Computed values

diamond(111), with one H on each top C atom, after adsorbing 4.6 H per nm², 0.88 nm² cell / RPBE//r2SCAN+rVV10 (remark: a rebuilt layer, which a real surface needn't reach; r2SCAN+rVV10 missed its lab check on level shifts) / shift of the vacuum level from the unmodified surface, relative to the potential deep in the slab: 0.02 eV
amorphous oxide of Ga and Zn in the atomic ratio 5:1, O atom (neighbours Ga at 1.82 Å (which has 4 O), Zn at 1.95 Å (4 O), Ga at 2.01 Å (4 O); 2.88 Å from the defect) at an O vacancy (charge 0; the missing O was bonded to 3 Ga; nearest metals Ga at 1.5 Å, Ga at 1.5 Å, Ga at 2.0 Å, Ga at 3.2 Å and Zn at 3.3 Å) / r2SCAN with half a core hole (remark: such values missed their lab check; a learned potential made the glass) / O K-edge XANES onset shift (same atom, with defect minus without): -1.02 eV / shift in the center of gravity of the O K-edge absorption relative to the same atom without the defect: -0.32 eV
the reaction H2O* + I* → HI* + OH* on Al-terminated D023-ZrAl3(110) / r2SCAN+rVV10//rev-vdW-DF2 (remark: the same calculation in rev-vdW-DF2 missed its lab check) / activation barrier with respect to the separately adsorbed reactants: 0.87 eV
amorphous Al2SiO5, reaction Si-O + H2 → Si-H + H-O of one molecule with one Si-O bond, at one 1.57 Å bond picked for a low transition state, with the attacked Si bonded to 4 O, and the leaving O to 1 Si and 1 Al at an angle of 147° to the bond / r2SCAN on r2SCAN+rVV10 geometries (remark: the same calculation in r2SCAN+rVV10 missed its lab check on reaction energies; a learned potential made the glass; the search is unsure in glasses with a metal; the attacked bond doesn't fully break) / E(product) − E(empty glass) − E(free molecule): 1.00 eV
SiO2 (amorphous, surface OH: 4.1 nm⁻²), band of the O-H stretch of weakly hydrogen-bonded OH bonded to Si (2 modes per cell) at the reacting site before the step O-H* + O-MoOCl3* → (O)2MoOCl2* + HCl (earlier: MoOCl4 binds at O-H and loses Cl as HCl), 1.5 nm² cell / GGA-PBEsol (remark: such values missed their lab check in r2SCAN+rVV10; one small patch, and a learned potential made the glass) / intensity-weighted band center in the harmonic approximation: 3568 cm^-1
the reaction CoH(PF3)4* → CoH(PF3)3* + PF3* on Si-terminated CoSi2(111) precovered with 16.1 Si per nm², 1.49 nm² cell / optB88-vdW//rev-vdW-DF2 (remark: the same calculation in rev-vdW-DF2 missed its lab check on clean surfaces' barriers; the barrier may be too high, as the path starts above the reactants' lowest state; the saddle is mainly another motion than the bond's breaking) / forward barrier Ea,fwd, referenced to the adsorbed reactant: 0.90 eV / transition-state energy relative to the gas-phase reactant: 0.18 eV / transition-state destabilisation relative to the clean surface, both energies referenced to the gas (positive = less stable): -0.62 eV
the reaction 2 Ni(iPr-amd)2(g) + 7 Al(CH3)3(g) → Ni2Al3(s) + 4 Al(iPr-amd)(CH3)2(g) + 13/3 CH3CCH(g) + 65/6 H2(g), iPr-amd: N,N'-diisopropylacetamidinate / ωB97M(2) with measured sublimation enthalpies and rev-vdW-DF2's formation energy of the solid (remark: the same calculation in ωB97M-V missed its lab check) / enthalpy change of the reaction at 298 K: 0.02 eV
the aqueous cleavage of the Si-H bond of Si(SiH3)2F-H (a cluster model of silicon) by NH2O⁻, 3 further explicit waters, etchant at 1 mol/L, associative path / DLPNO-CCSD(T)/CBS//B3LYP-D4 plus ωB97M-V/SMD solvation (remark: this method missed its lab check) / Gibbs free energy barrier at 25 °C (largest rise from the reactants or any preceding minimum, including off-path minima): 85.0 kJ mol⁻¹ / decadic logarithm of the Eyring–Polanyi rate per bond in s⁻¹ at 25 °C with etchant at 1 mol dm⁻³: -2.1
lone S ad-atom on Au(100) / r2SCAN+rVV10 (remark: this method missed its lab check on barriers) / Ea for hopping along the fast-diffusion direction: 0.443 eV
unsupported 8-cation-layer (101) slab cleaved from ferroelectric o-Hf0.5Zr0.5O2 (Pca21), polar axis c, Hf and Zr in alternate planes, with 1 HF taken up on each face per 37 Å² cell / PBEsol on r2SCAN+rVV10 geometries (remark: not checked against measurements; includes the effect of the field from its faces' net charge; it may have no barrier to the lower form; only metastable) / surface excess energy per unit area relative to the parent crystal and gaseous HF at 0 K, averaged over both sides: 0.646 J/m^2 / formation energy relative to monoclinic P21/c bulk and gas-phase HF at 0 K: 240.7 meV per cation
metallic silver in Fm-3m, in shear on (111) along [-1-12], other stresses relaxed / r²SCAN (remark: past the first instability in r2SCAN) / true (Cauchy) shear stress when sheared by 14%: 3.51 GPa / true (Cauchy) shear stress when sheared by 17.5%: 4.11 GPa / true (Cauchy) shear stress when sheared by 21%: 4.51 GPa / true (Cauchy) shear stress when sheared by 24.5%: 4.59 GPa / true (Cauchy) shear stress when sheared by 28%: 4.49 GPa / true (Cauchy) shear stress when sheared by 31.5%: 4.22 GPa
zinc-blende indium monophosphide, O-O pair (OP–OP), charge +2, C2v symmetry, local vibrational mode: the 4th highest of 6, shared by the defect's O and O / r²SCAN (remark: the structure may be metastable in r2SCAN) / change in harmonic vibrational wavenumber when oxygen-18 replaces both oxygen-16 atoms of the defect: -19.5 cm^-1
amorphous In-Ga oxide (In:Ga = 3:1), Ga atom (bonded to 4 O; 3.77 Å from the defect) at an O vacancy holding one H (charge +1; as H on metal; the missing O was bonded to 4 In; nearest metals In at 2.0 Å, In at 2.2 Å, In at 2.4 Å, In at 2.6 Å and In at 3.3 Å) / LAK on r2SCAN geometries (remark: such values missed their lab check; a learned potential made the glass) / nuclear quadrupole coupling constant C_Q of ⁷¹Ga: -26.9 MHz
monoclinic hafnium(IV) oxide in P21/c, N-Nb pair (N_{i}–Nb_{Hf}), in its lowest form at each charge / HSE (remark: not checked against measurements) / ΔE^f (q = +2, EF = Ev, hydrostatic, ΔV/V0 = -1.5%): -4 meV / ΔE^f (q = +2, EF = Ev, hydrostatic, ΔV/V0 = +1.5%): -23 meV / strain-induced shift in formation energy under -2% in-plane biaxial strain on (001), q = +2, EF = E_VBM: -4 meV / strain-induced shift in formation energy under +2% in-plane biaxial strain on (001), q = +2, EF = E_VBM: -73 meV / change in defect formation energy at -1% strain under uniaxial stress along [100], charge state +2, Fermi level at the VBM: -60 meV / change in defect formation energy at +1% strain under uniaxial stress along [100], charge state +2, Fermi level at the VBM: 56 meV
amorphous oxide of Ga and Zn in the atomic ratio 2:1, Ga atom (bonded to 4 O; 3.28 Å from the defect) at an O vacancy holding one H (charge +1; as H on metal; the missing O was bonded to 2 Ga and 2 Zn; nearest metals Ga at 1.7 Å, Ga at 2.2 Å, Zn at 2.5 Å, Zn at 2.5 Å and Zn at 2.9 Å) / r²SCAN (remark: not checked against measurements; a learned potential made the glass; without the cell's charged background, about 0.2 eV higher per unit of positive charge; with the core hole its sign may differ) / initial-state contribution to the Ga 1s binding energy shift from the average over Ga atoms in the defect-free film: -0.23 eV / Ga 1s binding energy shift in the initial-state approximation, relative to the same atom without the defect: 0.14 eV
disilicon dinitride oxide in Cmc21, sinoite structure, axes c < b < a, in shear on (001) along [010], other stresses relaxed / GGA-PBEsol / true (Cauchy) shear stress when sheared by 21%: 21.0 GPa / true (Cauchy) shear stress when sheared by 21.9%: 20.9 GPa / true (Cauchy) shear stress when sheared by 22.3%: 20.9 GPa / true (Cauchy) shear stress when sheared by 22.8%: 20.2 GPa / true (Cauchy) shear stress when sheared by 24.5%: 6.41 GPa
gaseous NiF(iPr-amd), name: (N,N'-diisopropylacetamidinato)fluoronickel / ωB97M-V without VV10//ωB97X-D3(BJ) / total dipole moment: 5.65 D
glassy In2O3, In atom (neighbours O at 2.15, 2.18, 2.24 and 2.25 Å; H at 1.74 Å; nearest metal In at 3.18 Å; 1.74 Å from the defect) at two interstitial H from a split H2 (charge 0; as one H on metal and a hydroxyl; the metals nearest to either H are In at 1.7 Å, In at 2.7 Å, In at 2.8 Å, In at 2.9 Å and In at 3.2 Å) / r2SCAN ΔSCF (remark: not checked against measurements; a learned potential made the glass; includes a lasting rearrangement of the glass) / XPS chemical shift ΔEb of the In 3d level relative to its mean in the defect-free film: 0.17 eV
(111) surface of bixbyite Y2O3, initially bare, after O→S exchange of 0.5 per square nanometre, reaction O(surface) + H2S(g) → S(surface) + H2O(g), 1.94 nm² cell / RPBE//r2SCAN+rVV10 (remark: not checked against measurements) / mean reaction energy between zero coverage and this coverage: -0.15 eV
initially bare Ge(100), with buckled dimers (p(2×2)), then modified (added HCl: 3.1 per nm²), recoil ejection of GeCl from the surface, kick along the outward normal to the group GeCl as a whole, which has 3 Ge-Ge bonds to the surface and whose Ge lies 2.03 Å below the highest atom, 1.28 nm² cell at 0 K / r²SCAN / mean length of the Ge-Ge bonds anchoring it to the surface, before the kick: 2.48 Å / d(Ge-Cl) within the group, prior to the kick: 2.19 Å / Q_Bader(group) before recoil: -0.08 e
YAG (yttrium aluminium garnet) in Ia-3d, substitutional Br on the O site (BrO) / r²SCAN / Q_Bader(Br), q = +5: 1.05 e / Q_Bader(Br), q = +4: 0.44 e / Q_Bader(Br), q = +2: -0.71 e / Q_Bader(Br), q = +1: -0.79 e
P-4m2 GaAlAs2 with 3.4×10²⁰ Cd atoms/cm³ occupying 3.12% of the Ga positions, ordered alloy, periodic array of neutral dopants, at the undoped r2SCAN lattice, no spin-orbit coupling / LAK on r2SCAN geometries (remark: not checked against measurements) / shift of the valence band maximum on doping, referenced to the host atomic cores: 0.094 eV / band-unfolding weight of the VBM state: 84 % / fraction of the valence band edge state on cadmium: 4.0 % / ΔE_CBM (doped minus undoped, host cores aligned): 0.039 eV / CBM spectral weight: 95 % / Cd share of the CB edge: 0.2 %
hydrolytic cleavage of the Si-O linkage of Si(CH2OH)(OH)2-OSiH3 by H3O⁺(aq) (cluster model, low-k film or silane monolayer), 3 further explicit waters, etchant at 1 mol/L, associative path / r2SCAN-D4/SMD//B3LYP-D4 (remark: this method missed its lab check; probably too high, as the hydronium must stay beside the bond) / Gibbs free energy of the reactant complex relative to the separated reactants at 25 °C: 16.5 kJ mol⁻¹ / ΔGIM relative to the sum of the isolated reactants (adduct intermediate, T = 25 °C): 76.6 kJ mol⁻¹ / free energy of the product complex with respect to the isolated reactants at 25 °C: 39.1 kJ mol⁻¹
gaseous TeF4, name: tellurium tetrafluoride / G0W0@ωB97X-D3(BJ)//ωB97X-D3(BJ) (remark: not checked against measurements) / negative of the energy of occupied level 8 relative to vacuum, counted from the highest, degenerate levels grouped: 23.0 eV / negative of the energy of occupied level 9 relative to vacuum, counted from the highest, degenerate levels grouped: 36.5 eV / negative of the energy of occupied level 10 relative to vacuum, counted from the highest, degenerate levels grouped: 37.7 eV / negative of the energy of occupied level 11 relative to vacuum, counted from the highest, degenerate levels grouped: 38.5 eV